Calculated properties

elementary step RuH$_{2}$(PF$_{3}$)$_{4}$* → RuH(PF$_{3}$)$_{4}$* + H* on CO-covered Ru(0001) with 5.7 preadsorbed CO per nm², 1.59 nm² surface supercell / rev-vdW-DF2 / Ru–H distance in the transition state, breaking bond 2.35 Å / ν$_{imag}$ of the transition state (magnitude, slab frozen) 292 1/cm / q$_{ads}$(TS), net Bader charge -0.59 e / ZPE correction to E$_{a}$,fwd -0.05 eV